Calculated properties

Q: What does PBE0-D3(BJ)//ωB97X-D3(BJ) give for the gas-phase dissociative ionization e⁻ + ScCl2(OMe) → ScCl2 + OCH3⁺ (rearranged) + 2 e⁻ (remark: not checked against measurements)?
A: The E<sub>th</sub> (thermochemical, 0 K) is 12.34 eV.

Task: estimate the r2SCAN on HSE06 geometries result for V<sub>Si</sub> in zinc-blende SiGe (an ordered alloy, charge +1, spin 1/2, about C3v symmetry, nucleus: Si with 4 Ge at 2.40 to 2.43 Å, 5.95 Å from the atom with the most spin, mean of 3 alike) (remark: sensitive to the k-mesh; the isotropic part lacks core polarization).
Answer: isotropic hyperfine constant a(²⁹Si) -13.2 MHz and anisotropic HF interaction constant b for ²⁹Si (defined by A∥ = a + 2b) -3.21 MHz